Computed values

AlInTi2 (P4/mmm, #123) | HISS | electronic DOS in a window of about ±0.4 eV centered on the Fermi energy: 0.480 states/eV per atom | polycrystalline shear modulus in the Voigt-Reuss-Hill approximation: 80.83 GPa | polycrystalline Young's modulus (Hill): 197.8 GPa | second-order elastic constant C11: 241.6 GPa | second-order elastic constant C12: 61.80 GPa | second-order elastic constant C13: 67.99 GPa
Tc2Ca2SrBa3O12 (P-4, #81) | MS1 | electronic DOS in a window of about ±0.4 eV centered on the Fermi energy: 0.547 states/eV per atom
Ba2AgGa4Ge3 (C222), Tl substituting for Ga (site 1 of 3), 1 in 12 | HSE06 | electronic DOS in a window of about ±0.4 eV centered on the Fermi energy: 0.290 states/eV per atom
NiPd4La2Sb3 (P-4m2, #115) | HISS | electronic DOS in a window of about ±0.4 eV centered on the Fermi energy: 0.412 states/eV per atom
Co3Se4 (I4_1/amd, #141) | LDA | electronic DOS in a window of about ±0.4 eV centered on the Fermi energy: 0.723 states/eV per atom
Nb3Ta4ZrN8 (P3m1, #156), point defect C(N) (site 7 of 8), doped with 12.5% carbon | WC | electronic DOS in a window of about ±0.4 eV centered on the Fermi energy: 0.297 states/eV per atom
CoPtNiSi6 (P3m1), neutral Pt vacancy, 36-atom cell | MS-PBEl | electronic DOS in a window of about ±0.4 eV centered on the Fermi energy: 0.232 states/eV per atom
orthorhombic Cu2GeSe3 (Imm2) | optB88-vdW | electronic DOS in a window of about ±0.4 eV centered on the Fermi energy: 0.206 states/eV per atom